compound; space group; method; mh* (ab plane) [m₀]
CsHgMoCl₆; P312, #149; r2SCAN+U+rVV10; 4.6